Computed values

C12H22N4O2 [#43]; r2SCAN+rVV10; distance to the next valence band: 0.00 eV
Ba3V2Se8 (barium vanadium selenide) [#166]; r2SCAN+rVV10; distance to the next valence band: 0.16 eV
Cd2PdF8 [C2/m]; r2SCAN; distance to the next valence band: 0.02 eV
CaYAgS3 [C2/m]; r2SCAN; distance to the next valence band: 0.62 eV
Ca(OH)I [#12]; r2SCAN+rVV10; distance to the next valence band: 0.25 eV
K2NiSb2 (potassium nickel antimonide) [#63]; r2SCAN+rVV10; distance to the next valence band: 0.34 eV
C17H21NO [#2]; r2SCAN+rVV10; distance to the next valence band: 0.02 eV
NaLuZn2F8 (sodium lutetium zinc fluoride) [#97]; r2SCAN; distance to the next valence band: 0.23 eV
C14H10BrNO2 [#9]; r2SCAN+rVV10; distance to the next valence band: 0.00 eV
C14H19N [#2]; r2SCAN+rVV10; distance to the next valence band: 0.01 eV
Rb2TiBr6 [Fm-3m]; r2SCAN+rVV10; distance to the next valence band: 0.00 eV
KCO2N6 [#2]; r2SCAN; distance to the next valence band: 0.35 eV
ZnSnSi2O6 [#15]; r2SCAN; distance to the next valence band: 0.46 eV
KHgTlTe [F-43m]; r2SCAN+rVV10; distance to the next valence band: 0.78 eV
Sr2Mg3F10 [C2/m]; r2SCAN; distance to the next valence band: 0.00 eV
K4UO2(PO4)2 [#137]; r2SCAN; distance to the next valence band: 0.00 eV
TlInAt2 [#166]; r2SCAN+rVV10; distance to the next valence band: 1.61 eV
silicon(IV) oxide [#198]; r2SCAN; distance to the next valence band: 0.00 eV
RbZnRhF6 [Imma]; r2SCAN; distance to the next valence band: 0.00 eV
Ba2CaWN4 (barium calcium tungsten nitride) [#70]; r2SCAN; distance to the next valence band: 0.00 eV
FrSnS3 [P-1]; r2SCAN+rVV10; distance to the next valence band: 0.21 eV
AcSF [#129]; r2SCAN; distance to the next valence band: 0.00 eV
AgScV2O7 (silver scandium vanadium oxide) [#5]; r2SCAN; distance to the next valence band: 0.65 eV
Cs3AgS2 [R-3c]; r2SCAN+rVV10; distance to the next valence band: 0.00 eV